First-principles data

Compound, System, Method, Remark, ⁶⁷Zn NQCC (C_Q) [MHz], Asymmetry parameter η of the electric field gradient tensor
amorphous InGaZnO4 of low density (4.75 g/cm³), "Zn atom (bonded to 4 O; 3.02 Å from the defect) at interstitial H (charge +1; as a hydroxyl; nearest metals In at 2.6 Å, In at 2.6 Å, Zn at 2.8 Å, In at 2.8 Å and Zn at 3.0 Å)", r²SCAN, such values missed their lab check; a learned potential made the glass, -36.3, 0.49